SiF(CH3)2(a) → Si(CH3)2(a) + F(a) on the Pt(111) facet by RPBE//rev-vdW-DF2 → E_a from the adsorbed reactant 1.67 eV